Within ωB97M-V//ωB97X-D3(BJ), the gas-phase dissociative electron attachment e⁻ + Ru(MeCp)(NH2) → Ru(NH2) + MeCp⁻ (remark: not checked against measurements) is found to have a thermodynamic threshold energy at 0 K of 2.78 eV.

Within ωB97M-V//ωB97X-D3(BJ), the gas-phase dissociative electron attachment e⁻ + Rh(MeCp)(CO)2 → Rh(MeCp)(CO)⁻ + CO (remark: not checked against measurements) is found to have a thermodynamic threshold energy at 0 K of 0.73 eV.

Within ωB97M-V//ωB97X-D3(BJ), the gas-phase ion-pair formation e⁻ + GeH2Me → GeH2⁺ (as loosely held pieces) + CH3⁻ + e⁻ (remark: not checked against measurements) is found to have a thermodynamic threshold energy at 0 K of 10.78 eV.

the gas-phase dissociative ionization e⁻ + Si(nPr)Cl3 → SiCl3⁺ + nPr + 2 e⁻ was studied in r²SCAN-D4//ωB97X-D3(BJ) (remark: not checked against measurements), where its thermodynamic threshold energy at 0 K equals 11.50 eV.

Within r²SCAN-D4//ωB97X-D3(BJ), electron-impact ion-pair formation from gas-phase SnOCl₂ giving rearranged SnOCl⁺ and Cl⁻ (remark: not checked against measurements) is found to have a thermodynamic threshold energy at 0 K of 8.13 eV.

Within B2GP-PLYP-D3(BJ)//ωB97X-D3(BJ), the gas-phase dissociative ionization e⁻ + BCl2(NCO) → BCl2⁺ + NCO + 2 e⁻ (remark: not checked against measurements) is found to have a thermodynamic threshold energy at 0 K of 13.06 eV.

Within B2GP-PLYP-D3(BJ)//ωB97X-D3(BJ), the gas-phase ion-pair formation e⁻ + Al(tBu)Cl2 → AlCl2⁻ + tBu⁺ + e⁻ (remark: not checked against measurements) is found to have a thermodynamic threshold energy at 0 K of 7.45 eV.

Within ωB97M-V//ωB97X-D3(BJ), the gas-phase dissociative electron attachment e⁻ + nPrOH → CH3CH2CHOH⁻ + H (parent molecule: 1-propanol) (remark: not checked against measurements) is found to have a thermodynamic threshold energy at 0 K of 4.12 eV.